Calculated properties

Q: What does transition-state theory on rev-vdW-DF2 with r2SCAN+rVV10's prefactor give for a single carbon adatom on a bare TiC(100) surface (remark: the same calculation in r2SCAN+rVV10 missed its lab check on barriers)?
A: The per-path rate constant for hopping in the lowest-barrier direction at 25 °C is 3.8e-07 s⁻¹, the per-path rate constant for hopping in the lowest-barrier direction at 100 °C is 0.0035 s⁻¹, the per-path rate constant for hopping in the lowest-barrier direction at 250 °C is 130 s⁻¹ and the per-path rate constant for hopping in the lowest-barrier direction at 400 °C is 45000 s⁻¹.